First-principles data

| crystal | space group | system | functional | result |
|---|---|---|---|---|
| SnCd₂O₄ | Pbam, #55 | ε_biax = -2.4% in the (100) plane | hybrid DFT (HSE06) | longest distance from Cd to its first shell of neighbours 2.393 Å; strain normal to the (100) plane 2.046 % |
| LaSb₂O₄I | P4/mmm, #123 | - | HLE17 | hole mass (harmonic mean over directions) 0.722 m_e |